First-principles data

formula & functional & calculated smallest valence-to-conduction band gap at the same k-point [eV] \\
\hline
B1 LiH & r2SCAN & 3.638 \\